Simulation summary

Task: estimate the SevenNet-l3i5 (machine-learned potential) result for NiReMn2Y2Si4 (I-4).
Answer: bulk modulus 133 GPa

Task: estimate the MACE-MPA-0 (machine-learned potential) result for IrSrO4 (C2/c).
Answer: bulk modulus 59 GPa

Task: estimate the SevenNet-l3i5 (machine-learned potential) result for Ni2Co10RhIr (Pm).
Answer: bulk modulus 198 GPa

Task: estimate the DFT-PBEsol result for ZnPdRhMg (F-43m).
Answer: bulk modulus 149 GPa

Task: estimate the PET-OMat-S (machine-learned potential) result for Hf6GeAs2 (P-62m).
Answer: bulk modulus 134 GPa

Task: estimate the PET-OMat-S (machine-learned potential) result for SnPb2Si3C4Ge2 (P1).
Answer: bulk modulus 84 GPa

Task: estimate the DFT-r2SCAN result for Al4GaInN2P4 (Cm).
Answer: bulk modulus 107 GPa

Q: What does DFT-r2SCAN give for Ni2CoWMoSi4 (Cm)?
A: The bulk modulus is 195 GPa.

Q: What does MACE-MPA-0 (machine-learned potential) give for Ni2W (P6/mmm)?
A: The bulk modulus is 268 GPa.

Q: What does DFT-r2SCAN give for In3Au3S3Te2Se (Cm) (remark: doubtful: this method may have relaxed the cell to another structure than the given one)?
A: The bulk modulus is 35 GPa.

Task: estimate the DFT-PBEsol result for Au3Rh2Y3 (P-62m).
Answer: bulk modulus 116 GPa

Task: estimate the PET-OMAD-S (machine-learned potential) result for BeCs4P2 (R-3m).
Answer: bulk modulus 16 GPa

Task: estimate the MEAM (force field) result for TiNi3Al4 (I4/mmm) (remark: doubtful: it relaxed to a cell whose proportions differ from the given one's by over 8%).
Answer: bulk modulus 149 GPa

Q: What does DFT-PBEsol give for PdPt4Fe5 (P2/m)?
A: The bulk modulus is 227 GPa.

Task: estimate the PET-OMAD-S (machine-learned potential) result for AlCuAgTi (P4mm).
Answer: bulk modulus 119 GPa

Q: What does DFT-r2SCAN give for ZnLi2SiSe2Te2 (C2)?
A: The bulk modulus is 37 GPa.